First-principles data

According to HSE06 ΔSCF, an O atom (bonded to 3 Hf at 2.03 to 2.18 Å; 3.8 Å from the defect's centre; 3.9 Å into the amorphous HfO2 from the interface) at an O vacancy (charge -2; 0.5 Å into the amorphous HfO2 from the interface) in a stack of amorphous HfO2 on amorphous Al2O3 (remark: atoms' shifts narrowly missed their lab check; one small model of the interface; includes a wider rearrangement of the stack) has a ΔBE(O 1s) vs. the interior mean of defect-free amorphous HfO2 of -0.44 eV.
At the r²SCAN ΔSCF level, an O atom (neighbours Ga at 1.82 Å (which has 4 O), In at 2.06 Å (6 O), In at 2.20 Å (4 O); 2.41 Å from the defect) at an O vacancy with one H 2.6 Å away (charge -1; as H on metal; the missing O was bonded to 3 In; the metals nearest to the vacant site are In at 1.5 Å, In at 2.0 Å, In at 2.3 Å, Ga at 3.1 Å and Zn at 3.2 Å) in a-InGaZnO (In:Ga:Zn = 2:3:1) (remark: not checked against measurements; a learned potential made the glass; metals trap two of the electrons, and in HSE06 such forms are almost never as stable as charge +1; without the cell's charged background, about 0.2 eV higher per unit of positive charge) shows a ΔBE(O 1s) relative to the O mean in the defect-free film of -0.72 eV.
According to TASK, an O vacancy near the interface of amorphous HfO2 on amorphous SiO2 (2.0 Å into the amorphous HfO2 from interface 1) (remark: one site in one model; shallow levels aren't counted; the defect moves or rebonds away from this site; a lower structure may be missing) has an equilibrium charge state for EF = E_VBM of a-HfO2 of 2 e and a q(EF = E_CBM), a-HfO2 of -2 e.
According to PBEsol on r²SCAN geometries, Ge_i diffusion in tetragonal Mo2N (space group #141) (remark: not checked against measurements; the host's order may not be its lowest; the perfect host can distort, which makes this less sure; a lower, disordered structure isn't counted) has a migration energy in the (001) plane of 2.26 eV, an activation energy for migration in three dimensions of 2.75 eV and a highest saddle-point energy along the Ge diffusion path relative to bulk Ge of 6.13 eV.